Simulation summary

Crystal & Case & Method & Remark & Result \\
\hline
reaction Mo(N(CH3)2)* + H* → Mo* + HN(CH3)2* on Mo/N-terminated β-Mo2N(001) & - & harmonic transition-state theory on RPBE//rev-vdW-DF2 & the saddle is only one stage's, and another may be higher; DFT didn't follow the whole path & log10(k_f/s⁻¹) at 200 °C, per site at unit coverages 0.9; log10(k_f/s⁻¹) at 300 °C, per site at unit coverages 3.2; log10(k_f/s⁻¹) at 400 °C, per site at unit coverages 4.8; log10 of the reverse rate constant in s⁻¹ at 300 °C, per site at unit coverages 8.4 \\
reaction RuO(dmbd)* → Ru(dmbd)* + O* on Ru(0001) & dmbd: 2,3-dimethylbutadiene & harmonic transition-state theory on r2SCAN+rVV10//rev-vdW-DF2 & the same calculation in rev-vdW-DF2 missed its lab check on barriers & log10 k_fwd (s⁻¹) at 200 °C 10.8; log10 k_fwd (s⁻¹) at 300 °C 11.1; log10 k_fwd (s⁻¹) at 400 °C 11.2; log10 of the reverse rate constant in s⁻¹ at 300 °C, per site at unit coverages 5.7 \\